{"formula": "BaRh2P2", "sg": "C2/c", "xc": "DFT (r2SCAN)", "plasma energy [eV]": 2.34, "vF,rms [×10⁵ m/s]": 3.55, "product of resistivity and mean free path [×10⁻¹⁶ Ω m²]": 34.2, "minimum plasma frequency [eV]": 1.95, "largest principal plasma frequency [eV]": 2.75, "product of resistivity and electron mean free path along the most favourable axis [×10⁻¹⁶ Ω m²]": 25.4}
{"formula": "PbRhH2F8", "sg": "C2/m", "xc": "r2SCAN+rVV10 shifted to the HSE06 gap", "static refractive index n(0)": 1.75, "ε∞": 3.05, "refractive index at a wavelength of 589 nm": 1.62, "static electronic birefringence": 0.218, "birefringence (λ = 589 nm)": 0.212, "energy at which direct absorption first reaches 1 per micrometre [eV]": 1.91}
{"formula": "tetragonal Ir3RuCa2Si4", "sg": "P-4m2", "xc": "DFT (r2SCAN)", "n(Ru 4d) per atom summed over filled states": 7.7, "normalized first moment of the occupied Ru 4d projected density of states about EF [eV]": -2.38, "n(Ir 5d) per atom summed over filled states": 8.3, "normalized first moment of the occupied Ir 5d projected density of states about EF [eV]": -3.36, "n(Si 3p) per atom summed over filled states": 2.9, "normalized first moment of the occupied Si 3p projected density of states about EF [eV]": -4.11}
{"formula": "orthorhombic Sn2PaCuS5", "sg": "Cmc21", "xc": "r2SCAN+rVV10 shifted to the HSE06 gap", "computed onset energy in excess of the band gap Eg [eV]": 0.44, "energy at which direct absorption first reaches 10 per micrometre [eV]": 2.20, "direct-transition absorption coefficient α(589 nm) [per μm]": 6.8, "photovoltaic efficiency limit of a 0.5 μm film from direct optical transitions [%]": 22.0}